Calculated properties

DFT (r2SCAN) predicts that CuPt-type GaInAs2 (remark: doubtful: it includes the strain energy of another functional's geometry) has an E − E(Cm) of 2.36 meV atom⁻¹.
mBJ gives rhombohedral BFO ((0001) biaxial strain, ε = +1.2%) an average electron effective mass of 4.16 m₀.
DFT (LDA) gives α-germanium(IV) nitride (under biaxial strain of +4.5% in the (0001) plane, other dimensions fixed) an average electron effective mass of 0.20 m₀.
DFT-PBE gives PbSrBa2O [#123] (under biaxial strain of +3.6% in the (001) plane, other dimensions fixed) (remark: doubtful) a strain energy of 17.84 meV atom⁻¹.
PBE+D3(BJ) gives Ba4MgZnAs4 [I222] an average electron effective mass of 0.37 m₀.
DFT-PBEsol gives PtNiGe2 [Pmn21] a DOS within ~0.2 eV of EF of 0.323 states/eV per atom.
MACE-MPA-0 (machine-learned potential) predicts that PbNi4Ce [#65] has a lowest zone-centre optic mode frequency (negative when imaginary) of 31.16 cm-1.
DFT-PBEsol predicts that AuNaCl2 [#38] has a density of 5.593 g cm⁻³, a mean distance to the closest neighbouring atom of 2.654 Å, an a of 3.868 Å, a cell length b of 3.627 Å, a lattice parameter c of 12.31 Å and an average Au-site bond length (5 nearest neighbors) of 2.668 Å.
DFT-PBEsol predicts that Sr2ZrTiO6 [P4/mmm] (on the lattice of Ca2ZrTiO6) has a mean distance to the closest neighbouring atom of 2.115 Å and an average Sr-site bond length (12 nearest neighbors) of 2.815 Å.
SevenNet-0 (machine-learned potential) predicts that Ni2PtCo [#25] has a lowest zone-centre optic mode frequency (negative when imaginary) of 98.79 cm-1.
DFT (r2SCAN) gives SnHf2GeO8 [#65] ((010) biaxial strain, ε = +0.75%) an a of 6.678 Å, a cell length b of 6.688 Å, a lattice parameter c of 6.293 Å, a density of 7.992 g cm⁻³, a mean distance to the closest neighbouring atom of 1.985 Å and a distance from hafnium to the closest atom in its first coordination shell of 2.069 Å.
B3LYP predicts that Ti3SrBa2O9 [#6] ((001) biaxial strain, ε = -1.2%) has a calculated direct gap Eg,dir of 4.136 eV.
PBE+D3(BJ) gives GeSi4C5 [#8] a hole conductivity effective mass (directional harmonic mean) of 0.467 m₀.
PBE+D3(BJ) gives WMo3S4Se4 [Cm] (+4.5% uniaxial strain along [001]) an a of 25.38 Å, a cell length b of 3.189 Å, a lattice parameter c of 5.810 Å, a density of 6.623 g cm⁻³, a mean distance to the closest neighbouring atom of 2.450 Å and a distance from tungsten to the closest atom in its first coordination shell of 2.423 Å.
DFT (r2SCAN) predicts that Co2GeSi [#4] (uniaxial [001] strain of +2.4%, laterally clamped) has a strain energy of 5.975 meV atom⁻¹ and an axial stress under uniaxial loading (tensile positive) of 6.753 GPa.
DFT-PBEsol gives NbTiGe2Si2 [#5] (uniaxial [100] strain of +1%, laterally clamped) a DOS within ~0.2 eV of EF of 0.279 states/eV per atom, a strain energy of 1.456 meV atom⁻¹ and an axial stress under uniaxial loading (tensile positive) of 3.150 GPa.
PBE+D3(BJ) gives Mo4S5Se3 [P3m1] (+2.4% biaxial strain in the (0001) plane) (remark: doubtful: the gap is so narrow that the bands may be inverted) an average electron effective mass of 0.74 m₀.
PBE+D3(BJ) predicts that SnPbO2 [#99] (uniaxial strain ε = -1% along [001]) has an average strain perpendicular to the loading direction of 0.122 %.
DFT-PBE gives orthorhombic lanthanum yttrium oxide [#62] (starting from the orthorhombic Pnma phase) a cell volume per atom of 15.5 Å^3/atom.
DFT-PBE gives NbScY2O7 [#8] a distance from oxygen to the closest atom in its first coordination shell of 1.826 Å and a maximum first-shell bond length around oxygen of 2.320 Å.
DFT-PBEsol gives SnCoMn [#194] a cell volume per atom of 14.0 Å^3/atom.
DFT-PBEsol predicts that VLi2SbO6 [#83] has a hole conductivity effective mass (directional harmonic mean) of 1.659 m₀.
DFT (r2SCAN) predicts that Ni2FeNa4O6 [#12] has a largest on-site spin moment of 2.730 Bohr magnetons.
DFT-PBE predicts that PbHf3Se8 [Cmmm] (remark: doubtful: it includes the strain energy of another functional's geometry) has an E_form of -0.87 eV per atom.